Simulation summary

RPBE//r2SCAN+rVV10 run on low-cristobalite SiO2(101) with 4.9 single silanol groups per square nanometre, reaction O-TaCl4* + BEt3 → O-TaEtCl3* + BEt2Cl (ligand swap with a co-reactant; following O-H* + TaCl5 → O-TaCl4* + HCl; the grafted Ta is bonded to one O and one OH of the surface), surface supercell of 1.63 nm² (remark: not checked against measurements) finished: adsorption energy before reaction (negative if bound) = 0.46 eV, reaction energy (from the separated reactants to the separated products) = 0.21 eV, reaction energy (from the separated reactants to the separated products, at the best site found) = 0.33 eV, reaction energy (from the separated reactants to the adsorbed products, before desorption) = 0.88 eV, desorption energy of the gaseous product = -0.68 eV
r2SCAN+rVV10 run on lone Cu atom adsorbed on Mo(110) with both in-plane lattice constants expanded by 1.5% finished: distance to the nearest Mo atom (at its lowest site) = 2.50 Å, height above the clean surface's outermost atom (at its lowest site) = 1.85 Å, Bader charge (at its lowest site) = -0.29 e, magnitude of its Hirshfeld spin moment (at its lowest site) = 0.00 μB
RPBE//rev-vdW-DF2 run on dissociation of SiClI3* into SiClI2* and I* on Si-terminated hexagonal MoSi2(10-11) (remark: not checked against measurements; the surface itself rearranges) finished: reaction energy (each species adsorbed separately) = -0.80 eV
B2GP-PLYP-D3(BJ)//ωB97X-D3(BJ) run on gaseous Rh(MeCp)(C4H6), name: (butadiene)(methylcyclopentadienyl)rhodium (remark: not checked against measurements) finished: vertical ionization energy = 7.17 eV, adiabatic ionization energy = 6.72 eV